Simulation summary

Within SevenNet-l3i5 (machine-learned potential), trigonal Mg4GeSiO8 in No. 156 is found to have an E_form of -2.52 eV atom⁻¹.
PbSi5C5Sn in Cm was studied in DFT (PBEsol), where its E_form equals 0.37 eV atom⁻¹.
L12 Fe3Au was studied in DFT (LDA), where its E_form equals 0.18 eV atom⁻¹.
Within WC, orthorhombic ZrTiN2 in No. 59 (remark: doubtful: it includes the strain energy of another functional's geometry) is found to have an E_form of -1.83 eV atom⁻¹.
In the lab, TaC (Fm-3m) shows a formation enthalpy of -142.7 kJ/mol (298.15 K). Within DFT (r2SCAN), rocksalt tantalum carbide is found to have an E_form of -0.73 eV atom⁻¹.
monoclinic In4Al2Sb2PN3 in No. 6 was studied in r²SCAN+SOC (remark: doubtful: it includes the strain energy of another functional's geometry), where its E_form equals -0.26 eV atom⁻¹.
Within DFT (r2SCAN), orthorhombic Cr2GeO4F2 in No. 62 (remark: not the ground state) is found to have an E_form of -2.46 eV atom⁻¹.
Within DFT (LDA), cubic ReMn2Si in No. 225 (remark: doubtful: it includes the strain energy of another functional's geometry) is found to have an E_form of -0.21 eV atom⁻¹.
trigonal VMoTe2 in No. 164 was studied in MACE-MPA-0 (machine-learned potential), where its E_form equals 0.06 eV atom⁻¹.
rhombohedral TlInV2O6 in No. 148 (R-3 chemical order, 0% hetero-pairs) was studied in DFT (PBEsol), where its E_form equals -1.61 eV atom⁻¹.
trigonal Al6P2As3Sb in No. 156 was studied in DFT (r2SCAN), where its E_form equals -0.25 eV atom⁻¹.
tetragonal Cs2HBr in No. 123 was studied in SCAN, where its E_form equals -1.16 eV atom⁻¹.
Within DFT (LDA), tetragonal lead indium tantalate in No. 123 is found to have an E_form of -2.12 eV atom⁻¹.
Within MACE-MPA-0 (machine-learned potential), rhombohedral PdCo3 in No. 166 is found to have an E_form of 0.09 eV atom⁻¹.
Within MACE-MPA-0 (machine-learned potential), orthorhombic Ni2CuSn in No. 25 is found to have an E_form of -0.12 eV atom⁻¹.
Within DFT (r2SCAN), orthorhombic Ag5NS4Cl2 in No. 38 (remark: doubtful: it includes the strain energy of another functional's geometry) is found to have an E_form of -0.02 eV atom⁻¹.
tetragonal LaIrSi3 in No. 107 was studied in DFT (PBE), where its E_form equals -0.86 eV atom⁻¹.
Within WC, hexagonal CoAg in No. 187 (remark: doubtful: it includes the strain energy of another functional's geometry) is found to have an E_form of 0.47 eV atom⁻¹.
Within DFT (PBE), rhombohedral Ag2ClI in No. 166 is found to have an E_form of -0.35 eV atom⁻¹.
Within r²SCAN+D3(BJ), cubic Al3BAs4 in No. 215 is found to have an E_form of -0.34 eV atom⁻¹.
Within DFT (PBEsol), Mg2Zn3O5 in Imm2 is found to have an E_form of -1.97 eV atom⁻¹.
tetragonal Mn2CuNiIn8 in No. 89 was studied in DFT (PBEsol) (remark: doubtful: it includes the strain energy of another functional's geometry), where its E_form equals 0.01 eV atom⁻¹.
orthorhombic FePtB2 in No. 26 was studied in DFT (PBEsol), where its E_form equals -0.18 eV atom⁻¹.
Ag3SCl in R3 was studied in vdW-DF-cx, where its E_form equals -0.24 eV atom⁻¹.